| Compound | Symmetry | System | Theory | Result |
|---|---|---|---|---|
| Cu2AgAu4 | Pbam, #55 | neutral Ag_Cu center, supercell size: 28 atoms | r2SCAN | density of states within about 0.4 eV of the Fermi level 0.291 states/eV per atom |
| V2Ba2O7 | C2/m, #12 | K_Ba center, 1-in-6 replacement | r2SCAN | net spin moment of the cell 1 μB; largest spin moment on one atom 0.097 μB |
| PtIrYSi2 | P4/nmm, #129 | neutral Pt_Ir center, relative to the pure elements, supercell of 40 atoms | PBEsol | formation energy 0.07 eV |
| AgAu2SrGe | - | (010)-oriented slab, ~9 Å slab cut parallel to {100} of the tetragonal parent structure, with Pb occupying the outermost Ge sites | r2SCAN | work function 3.51 eV |